DFT results

Formula & Space group & Functional & Remark & Result & experiment \\
\hline
F6 Mn1 Si1 & #148 & r2SCAN+U and HSE06 & - & high-frequency dielectric constant ε$_{∞}$ 2.01; ε$_{ionic}$ 3.31; refr. index 1.42; Δn 0.006; below-bandgap Fresnel reflectance 0.030; electronic polarisability 5.73 Å³ per formula unit & - \\
RbFe(SeO3)(SeO4) & R-3m & HSE & - & high-frequency dielectric constant ε$_{∞}$ 3.10; refr. index 1.76; Δn 0.234; below-bandgap Fresnel reflectance 0.076; electronic polarisability 17.2 Å³ per formula unit & - \\
F7 K1 O4 Re2 & #13 & r2SCAN and r2SCAN+rVV10 & - & high-frequency dielectric constant ε$_{∞}$ 2.58; ε$_{ionic}$ 2.57; refr. index 1.61; Δn 0.032; below-bandgap Fresnel reflectance 0.054; electronic polarisability 15.8 Å³ per formula unit & - \\
Cs1 I1 O3 & #160 & r²SCAN & - & high-frequency dielectric constant ε$_{∞}$ 3.19; ε$_{ionic}$ 3.21; refr. index 1.78; Δn 0.115; below-bandgap Fresnel reflectance 0.079; electronic polarisability 10.4 Å³ per formula unit & - \\
CsMnCl$_{3}$·2H$_{2}$O & #54 & HSE & - & high-frequency dielectric constant ε$_{∞}$ 2.62; refr. index 1.62; Δn 0.080; below-bandgap Fresnel reflectance 0.056; electronic polarisability 15.9 Å³ per formula unit & - \\
O2 Si1 & #148 & r²SCAN & - & high-frequency dielectric constant ε$_{∞}$ 1.93; ε$_{ionic}$ 1.32; refr. index 1.39; Δn 0.010; below-bandgap Fresnel reflectance 0.026; electronic polarisability 3.03 Å³ per formula unit & O2 Si1 (amorphous): electronic permittivity = 2.25, refractive index = 1.458 (visible); O2 Si1 (quartz, P3121): size of the birefringence = 0.009 (approximate value) \\
O4 Ta1 V1 & #14 & HSE & - & high-frequency dielectric constant ε$_{∞}$ 5.10; refr. index 2.26; Δn 0.098; below-bandgap Fresnel reflectance 0.149; electronic polarisability 9.21 Å³ per formula unit & - \\
Ba(AsF6)2 & P1 & r2SCAN and r2SCAN+rVV10 & - & high-frequency dielectric constant ε$_{∞}$ 2.04; ε$_{ionic}$ 2.50; refr. index 1.43; Δn 0.013; below-bandgap Fresnel reflectance 0.031; electronic polarisability 13.0 Å³ per formula unit & - \\
NaCdPO4 & Pnma & HSE & - & high-frequency dielectric constant ε$_{∞}$ 2.68; refr. index 1.64; Δn 0.029; below-bandgap Fresnel reflectance 0.058; electronic polarisability 7.65 Å³ per formula unit & - \\
Ba1 S4 Sc2 & #62 & r²SCAN & - & high-frequency dielectric constant ε$_{∞}$ 6.47; ε$_{ionic}$ 10.3; refr. index 2.54; Δn 0.112; below-bandgap Fresnel reflectance 0.190; electronic polarisability 24.7 Å³ per formula unit & - \\
BaAgW2O8 & P-1 & r2SCAN and HSE06 & - & high-frequency dielectric constant ε$_{∞}$ 4.62; ε$_{ionic}$ 10.1; refr. index 2.15; Δn 0.635; below-bandgap Fresnel reflectance 0.133; electronic polarisability 23.9 Å³ per formula unit & - \\
Rb3VF6 & C2/m & HSE & - & high-frequency dielectric constant ε$_{∞}$ 2.06; refr. index 1.44; Δn 0.003; below-bandgap Fresnel reflectance 0.032; electronic polarisability 11.6 Å³ per formula unit & - \\
Au1 Ba1 La1 S3 & #63 & r2SCAN and r2SCAN+rVV10 & - & high-frequency dielectric constant ε$_{∞}$ 6.39; ε$_{ionic}$ 12.3; refr. index 2.53; Δn 0.197; below-bandgap Fresnel reflectance 0.188; electronic polarisability 23.5 Å³ per formula unit & - \\
CaHfO3 & R-3c & HSE & - & high-frequency dielectric constant ε$_{∞}$ 3.84; refr. index 1.96; Δn 0.035; below-bandgap Fresnel reflectance 0.105; electronic polarisability 7.51 Å³ per formula unit & - \\
Ir1 Na2 O4 Rb2 & #14 & r2SCAN and HSE06 & - & high-frequency dielectric constant ε$_{∞}$ 3.34; ε$_{ionic}$ 4.89; refr. index 1.83; Δn 0.137; below-bandgap Fresnel reflectance 0.085; electronic polarisability 15.9 Å³ per formula unit & - \\
Ca2CuRuO6 & P21/c & HSE & - & high-frequency dielectric constant ε$_{∞}$ 10.9; refr. index 3.30; Δn 0.233; below-bandgap Fresnel reflectance 0.286; electronic polarisability 20.3 Å³ per formula unit & - \\
cubic pyrochlore Cd$_{2}$Nb$_{2}$O$_{7}$ & - & HSE & - & high-frequency dielectric constant ε$_{∞}$ 5.27; refr. index 2.30; Δn 0.000; below-bandgap Fresnel reflectance 0.155; electronic polarisability 19.7 Å³ per formula unit & - \\
Ba1 Br2 F8 & #82 & HSE & - & high-frequency dielectric constant ε$_{∞}$ 2.47; refr. index 1.57; Δn 0.106; below-bandgap Fresnel reflectance 0.049; electronic polarisability 14.7 Å³ per formula unit & - \\
Ag2 Ba1 Ge1 Se4 & #23 & r2SCAN and r2SCAN+rVV10 & - & high-frequency dielectric constant ε$_{∞}$ 7.12; ε$_{ionic}$ 5.04; refr. index 2.67; Δn 0.258; below-bandgap Fresnel reflectance 0.207; electronic polarisability 33.8 Å³ per formula unit & - \\
Ba1 Bi2 Ca1 Zn1 & #36 & r2SCAN and r2SCAN+rVV10 & - & high-frequency dielectric constant ε$_{∞}$ 14.0; ε$_{ionic}$ 7.43; refr. index 3.74; Δn 0.116; below-bandgap Fresnel reflectance 0.334; electronic polarisability 31.7 Å³ per formula unit & - \\
AgInSnS4 & Imma & HSE & - & high-frequency dielectric constant ε$_{∞}$ 6.78; refr. index 2.60; Δn 0.056; below-bandgap Fresnel reflectance 0.198; electronic polarisability 24.9 Å³ per formula unit & - \\
I1 O3 & #2 & r2SCAN and r2SCAN+rVV10 & - & high-frequency dielectric constant ε$_{∞}$ 4.78; ε$_{ionic}$ 15.9; refr. index 2.19; Δn 0.647; below-bandgap Fresnel reflectance 0.139; electronic polarisability 7.13 Å³ per formula unit & - \\
K2Cu3Ge5O14 & P-1 & r2SCAN and HSE06 & - & high-frequency dielectric constant ε$_{∞}$ 3.08; ε$_{ionic}$ 5.03; refr. index 1.76; Δn 0.125; below-bandgap Fresnel reflectance 0.075; electronic polarisability 31.9 Å³ per formula unit & - \\
Zn2MoO4(SeO3) & P21 & r²SCAN & - & high-frequency dielectric constant ε$_{∞}$ 3.57; ε$_{ionic}$ 5.11; refr. index 1.89; Δn 0.033; below-bandgap Fresnel reflectance 0.095; electronic polarisability 16.8 Å³ per formula unit & - \\
ZrWMoO8 & P3m1 & HSE & - & high-frequency dielectric constant ε$_{∞}$ 3.60; refr. index 1.90; Δn 0.128; below-bandgap Fresnel reflectance 0.096; electronic polarisability 18.5 Å³ per formula unit & - \\
La2 O7 Si2 & #14 & HSE & - & high-frequency dielectric constant ε$_{∞}$ 3.07; refr. index 1.75; Δn 0.068; below-bandgap Fresnel reflectance 0.075; electronic polarisability 15.6 Å³ per formula unit & La2 O7 Si2 (phase not stated): refractive index = 1.752 (at 589 nm, least principal value) \\
SnTeO4 & Pnc2 & HSE & - & high-frequency dielectric constant ε$_{∞}$ 4.91; refr. index 2.22; Δn 0.176; below-bandgap Fresnel reflectance 0.143; electronic polarisability 10.8 Å³ per formula unit & - \\
Ba3 In1 Ir1 O9 Ru1 & #186 & r2SCAN and HSE06 & - & high-frequency dielectric constant ε$_{∞}$ 5.57; ε$_{ionic}$ 16.4; refr. index 2.36; Δn 0.360; below-bandgap Fresnel reflectance 0.164; electronic polarisability 30.4 Å³ per formula unit & - \\
P2 Pd3 S2 Se6 & #164 & r2SCAN and r2SCAN+rVV10 & - & high-frequency dielectric constant ε$_{∞}$ 7.32; ε$_{ionic}$ 0.71; refr. index 2.70; Δn 0.012; below-bandgap Fresnel reflectance 0.212; electronic polarisability 52.7 Å³ per formula unit & - \\
Li2SrNb2O7 & I4/mmm & r²SCAN & has imaginary modes & high-frequency dielectric constant ε$_{∞}$ 4.73; refr. index 2.17; Δn 0.122; below-bandgap Fresnel reflectance 0.137; electronic polarisability 18.7 Å³ per formula unit; wavenumber of the highest-lying longitudinal polar phonon 837 cm⁻¹ & - \\
Be1 O2 Zn1 & #122 & HSE & - & high-frequency dielectric constant ε$_{∞}$ 3.41; refr. index 1.85; Δn 0.019; below-bandgap Fresnel reflectance 0.088; electronic polarisability 3.81 Å³ per formula unit & - \\
Ga2 Mg2 S4 Se1 & #164 & HSE & - & high-frequency dielectric constant ε$_{∞}$ 5.29; refr. index 2.30; Δn 0.062; below-bandgap Fresnel reflectance 0.155; electronic polarisability 26.0 Å³ per formula unit & - \\